Computed values

compound, system, theory, remark, result
"SiHI2(ads) on NiSi2(111) (Si-term., 1.7 PF3/nm² preadsorbed)", 1.15 nm² cell, rev-vdW-DF2, an adsorbed state may be short-lived, net Bader charge of the adsorbate -0.18 e; ΔΦ (after minus before adsorption) 0.26 eV; highest adsorbate normal-mode frequency (harmonic approximation) 2104 cm-1
SiH3Cl adsorbed on I-precovered (5.2 nm⁻²) Si-terminated NbSi2(10-12), 1.53 nm² cell, rev-vdW-DF2, -, net Bader charge of the adsorbate -0.05 e; ΔΦ (after minus before adsorption) -0.04 eV; highest adsorbate normal-mode frequency (harmonic approximation) 2200 cm-1
CH3N(CH2)CH2 adsorbed on Al/Cu-terminated η2-CuAl(001) (axes b < c < a), -, rev-vdW-DF2, -, net Bader charge of the adsorbate -1.51 e; work function shift on adsorption at 1 adsorbate per 1.23 nm² -0.37 eV; highest adsorbate normal-mode frequency (harmonic approximation) 3014 cm-1
Ir(EtCp)(CO)2 adsorbed on Ir(111) precovered with 5.6 NH per nm², 1.61 nm² cell, rev-vdW-DF2, "the layer rearranges into a higher form than its reference, and a lower one may exist; an adsorbate's ring lies on the surface, and has nearly left its metal; the layer has a lower arrangement that the search missed; the search may have missed a lower arrangement of the layer", net Bader charge of the adsorbate -0.54 e; ΔΦ (after minus before adsorption) 0.30 eV; highest adsorbate normal-mode frequency (harmonic approximation) 3012 cm-1
"ZnEt2 adsorbed on hydroxylated MgO(111), with 13.1 bridging OH per nm²", "coverage 1.09 per nm², intact", r2SCAN+rVV10, -, net Bader charge of the adsorbate -0.06 e; E_vac(after adsorption) − E_vac(before adsorption) 1.53 eV
CH3C(C)C(CH)CH3 on the Al/Ru-terminated (110) surface of RuAl, -, rev-vdW-DF2, -, net Bader charge of the adsorbate -1.39 e; work function shift on adsorption at 1 adsorbate per 1.01 nm² -0.61 eV; highest adsorbate normal-mode frequency (harmonic approximation) 3017 cm-1
CH2CH2I adsorbed on Rh(111) precovered with 9.9 F per nm², 1.01 nm² cell, rev-vdW-DF2, -, net Bader charge of the adsorbate 0.62 e; ΔΦ (after minus before adsorption) -1.25 eV; highest adsorbate normal-mode frequency (harmonic approximation) 3047 cm-1
adsorbed CH3CH(CH3)N on θ-CuAl2(101) with mixed Al/Cu termination, -, rev-vdW-DF2, -, net Bader charge of the adsorbate -1.43 e; work function shift on adsorption at 1 adsorbate per 1.41 nm² -0.28 eV; highest adsorbate normal-mode frequency (harmonic approximation) 3009 cm-1
Ni(iPr-dad)2 adsorbed on Al/Ni-terminated NiAl(110) precovered with 0.6 iPr-dad per nm², "1.64 nm² cell, iPr-dad: 1,4-diisopropyl-1,4-diazabutadiene", rev-vdW-DF2, -, net Bader charge of the adsorbate 0.04 e; ΔΦ (after minus before adsorption) -0.57 eV; highest adsorbate normal-mode frequency (harmonic approximation) 3095 cm-1
Hf(HCl)Cp2NCl adsorbed on Hf/N-terminated HfN(100), -, rev-vdW-DF2, "some starts fell apart, so it may be short-lived", net Bader charge of the adsorbate -1.31 e; work function shift on adsorption at 1 adsorbate per 1.54 nm² 0.25 eV; highest adsorbate normal-mode frequency (harmonic approximation) 3160 cm-1
PH3 adsorbed on the clean RuO2(110) surface, "coverage 0.85 per nm², intact", r2SCAN+rVV10, "the slab's magnetism is unchecked; the slab's magnetism is probably much exaggerated; at best metastable, as a reacted form is lower in r2SCAN+rVV10", net Bader charge of the adsorbate 0.29 e; change in surface work function due to the adsorbate -0.66 eV; modulus of the adsorbate's Hirshfeld-projected spin magnetic moment 0.00 Bohr magnetons
one more H atom on CoSi(100) with Co/Si termination and 17.9 H per nm² already adsorbed, 1.17 nm² cell, rev-vdW-DF2, -, net Bader charge of the adsorbate -0.29 e; ΔΦ (after minus before adsorption) -0.03 eV; highest adsorbate normal-mode frequency (harmonic approximation) 1703 cm-1